Calculated properties

According to rVV10, C$_{6}$H$_{2}$Cl$_{2}$O$_{4}$ (space group P2$_{1}$/c, #14) (P = 3 GPa) has a m$_{e}$* of 2.71 m_e.